Computed values

optB88-vdW//r²SCAN+rVV10 gives bis(2,4-dimethylpentadienyl)ruthenium adsorbed on a full inhibitor layer of (dimethylamino)trimethylsilane (bound by SiMe3(NMe2) + H* → SiC3H9* + C2H7N; 2.8 per nm²), less one molecule per cell, on amorphous SiO2 with 4.1×10¹⁴ OH/cm² (1.45 nm² periodic slab model) (remark: not checked against measurements; one patch of a glass that a learned potential made; the slab has a lower form) a molecular adsorption energy (negative if bound) of -1.01 eV.

optB88-vdW//r²SCAN+rVV10 predicts that methoxo(methyl)bis(methylcyclopentadienyl)hafnium adsorbed on clean (0001) surface of ruthenium (1.01 nm² periodic slab model) (remark: not checked against measurements; crowded by its periodic images; the adsorbed molecule has a nearly broken bond) has a molecular adsorption energy (negative if bound) of -1.74 eV.

r²SCAN+rVV10 gives tris(dimethylamino)silane adsorbed on a-Si3N4 with 4.3 NH2/nm² and 4.3 NH/nm² (1.16 nm² periodic slab model) (remark: not checked against measurements; one patch of a glass that a learned potential made; the reference surface relaxed to a lower form; the slab has a lower form) a molecular adsorption energy (negative if bound) of -0.80 eV.

ωB97M-V//r²SCAN+rVV10 gives tetrakis(dimethylamido)hafnium adsorbed on a full inhibitor layer of ethanethiol (bound by EtSH + OH* → C2H5S* + H2O; 3.3 per nm²), less one molecule per cell, on amorphous HfO2 with 6.7×10¹⁴ OH/cm² (1.19 nm² periodic slab model) (remark: not checked against measurements; one patch of a glass that a learned potential made) a molecular adsorption energy (negative if bound) of -1.34 eV.

optB88-vdW//r²SCAN+rVV10 predicts that MoF6 adsorbed on O-precovered W(110) (θ = 0.5 ML, threefold hollows, 2×1 structure) (1.13 nm² periodic slab model) (remark: not checked against measurements; includes a rearrangement of the surface) has a molecular adsorption energy (negative if bound) of -1.34 eV.

r²SCAN+rVV10 gives Hf(NO3)4 adsorbed on clean (111) surface of copper (0.88 nm² periodic slab model) (remark: the adsorbed molecule has a nearly broken bond) a molecular adsorption energy (negative if bound) of -1.46 eV.

r²SCAN+rVV10 gives W(CO)6 adsorbed on a full inhibitor layer of aniline (bound by aniline + OH* → C6H6N* + H2O; 4.5 per nm²), less one molecule per cell, on amorphous Al2O3 with 7.2×10¹⁴ OH/cm² (1.11 nm² periodic slab model) (remark: not checked against measurements; one patch of a glass that a learned potential made; the slab has a lower form) a molecular adsorption energy (negative if bound) of -0.48 eV.

rev-vdW-DF2//r²SCAN+rVV10 gives bis(cyclopentadienyl)ruthenium adsorbed on a full inhibitor layer of bis(dimethylamino)dimethylsilane (bound by SiMe2(NMe2)2 → SiC4H12N* + C2H6N*; 1.1 per nm²), less one molecule per cell, on bare TiN(100) (1.78 nm² cell) (remark: not checked against measurements) a molecular adsorption energy (negative if bound) of -0.69 eV.

rev-vdW-DF2//r²SCAN+rVV10 gives tetrakis(dimethylamido)hafnium adsorbed on a full inhibitor layer of 3-hexyne (bound by hexyne → C6H9* + ½ H2; 3.3 per nm²), less one molecule per cell, on clean (110) surface of molybdenum (1.54 nm² periodic slab model) (remark: not checked against measurements) a molecular adsorption energy (negative if bound) of -0.72 eV.